Calculated properties

Within DFT (r2SCAN), an O atom (bonded to 1 In and 2 Ga; 3.91 Å from the defect) at an O vacancy holding two H (charge 0; as two H on metals; the missing O was bonded to 2 Ga and 1 Zn; nearest metals Ga at 1.7 Å, Ga at 1.9 Å, Zn at 2.0 Å, Zn at 3.8 Å and In at 3.9 Å) in amorphous InGaZnO4 (remark: such values missed their lab check; a learned potential made the glass) is found to have a ¹⁷O quadrupole coupling C_Q (eQV_zz/h) of 5.00 MHz and a quadrupolar asymmetry of 0.52.